First-principles data

HSE run on orthorhombic MgGa₂PbN₄ (Pmm2, No. 25), on the lattice of MgGa2SnN4 finished: calculated Eg = 1.22 eV
sX-LDA run on bismuthinite (Bi₂S₃) (Pnma, No. 62), +0.75% biaxial strain in the (100) plane finished: calculated Eg = 1.68 eV; vs experimental value: unstrained Bi2S3 (orthorhombic, Pnma): band gap 1.3 eV
GW (G0W0 from r²SCAN) run on tetragonal ScKTe₂ (P4̄2₁m, No. 113) finished: calculated Eg = 1.95 eV
r²SCAN run on monoclinic HfPtSe₂Te₂ (Pm, No. 6) finished: calculated Eg = 0.00 eV
HSE run on tetragonal Sc₃Zn (I4/mmm, No. 139) (remark: doubtful: it relaxed to a cell whose proportions differ from the given one's by over 8%) finished: calculated Eg = 0.00 eV
AM05 run on tetragonal Zr₆WPt (I4/mmm, No. 139), -0.8% uniaxial strain along [110] finished: calculated Eg = 0.00 eV
LDA run on trigonal Ga₂Al₂N₃P (P3m1, No. 156), +1.6% biaxial strain in the (0001) plane finished: calculated Eg = 0.00 eV
r²SCAN run on rhombohedral PtAg (R3̄m, No. 166), on the lattice of PtPd finished: calculated Eg = 0.00 eV
HSE03 run on monoclinic TiVS₃Se (Cm, No. 8) finished: calculated Eg = 0.00 eV
optB88-vdW run on ScGa2AlN4 (P-4m2), -3% biaxial strain in the (110) plane finished: calculated Eg = 2.25 eV
HSE run on tetragonal BaAuMg₂Si (I4mm, No. 107), on the lattice of BaAuIn2Si finished: calculated Eg = 0.00 eV
r²SCAN run on monoclinic ordered Cd₀.₂Hg₀.₈Se₀.₈Te₀.₂ (Cm, No. 8) finished: calculated Eg = 0.00 eV